Within r²SCAN on r²SCAN+rVV10 geometries, a surface O atom (bonded to H and Si, and to Hf of the adsorbate; level with the adsorbate-free surface's top heavy atom) beside the adsorbed product of the step O-Hf(NEt2)3* → O-HfH(NEt2)2* + EtN=CHMe (earlier: Hf(NEt2)4 binds at O-H and loses NEt2 as HNEt2) on α-cristobalite SiO2(101) with 4.9 single silanols per nm² (coverage 0.61 per nm²) (remark: the product may have lower forms) is found to have a ground-state q_Bader(O) of -1.48 e and a Bader charge on O in the core-hole state, including the charge of the hole of -0.91 e.